compound & space group & case & theory & remark & result \\
\hline
trigonal ordered Sr2Ag2As0.5P0.5Bi & P3m1 & - & HSE06 hybrid DFT & - & computed band gap E_g 0.00 eV \\
B4P3Bi & Amm2 & - & HSE06 hybrid DFT & - & computed E_g^dir 0.782 eV \\
La4AgS7 & C2/m & -1.2% biaxial strain in the (010) plane & r2SCAN meta-GGA & - & longest center-to-vertex distance in the La coordination polyhedron 3.441 Å; ε_zz (z normal to the (010) plane) 0.995 % \\
monoclinic Zn3Ag7 & C2/m & under biaxial strain of -2% in the (001) plane & SOGGA11 & - & computed band gap E_g 0.00 eV \\
monoclinic Cu2Ni3Co3Nb4 & Pm & - & HSE06 hybrid DFT & - & computed band gap E_g 0.00 eV \\
tetragonal NiCr8 & I4/mmm & - & RPA@r2SCAN & - & heat of formation 0.11 eV per atom \\
monoclinic Mo6WTa2 & C2/m & - & HSE06 hybrid DFT & - & heat of formation -0.11 eV per atom \\
monoclinic BeSnPBi & Cc & - & vdW-DF2 & - & electronic DOS in a window of about ±0.2 eV centered on the Fermi energy 0.080 states/eV per atom \\
cubic Fe3Cr & Pm-3n & - & LAK & doubtful & average volume per atom 13.1 Å³/atom \\
orthorhombic Sc2Te3 & Fddd & - & HSE06 hybrid DFT & - & computed E_g^dir 0.682 eV \\
trigonal Ni3In3Co4 & P3m1 & at the lattice parameters of Co4Pd3Ni3 & r2SCAN meta-GGA & - & electronic DOS in a window of about ±0.2 eV centered on the Fermi energy 0.756 states/eV per atom; spin polarization around the Fermi energy -59.92 %; maximum atom-resolved spin moment 1.968 Bohr magnetons \\
monoclinic W7Ta & C2/m & under uniaxial strain of -1.6% in the [100] direction & r2SCAN meta-GGA & - & electronic DOS in a window of about ±0.2 eV centered on the Fermi energy 0.342 states/eV per atom; strain energy 4.863 meV atom⁻¹; uniaxial stress (tension positive) -6.047 GPa \\
rhombohedral VHf3Se8 & R-3m & - & MN15-L & doubtful & magnetic moment per atom 0.09 μ_B/atom \\
dolomite CaMgC2O6 & R-3 & +1.6% uniaxial strain along [11-20] & evGW0@r2SCAN & - & computed band gap E_g 9.17 eV \\
SnGeO4 & Cmmm & - & r2SCAN meta-GGA & - & unit-cell parameter a 6.437 Å; b lattice parameter 6.551 Å; lattice parameter c 3.050 Å; theoretical density 6.593 g/cc; average nearest-neighbour interatomic distance 1.924 Å; smallest first-neighbour distance of germanium 1.876 Å \\
MoCr2Ge & Ama2 & - & WC & - & computed band gap E_g 0.00 eV \\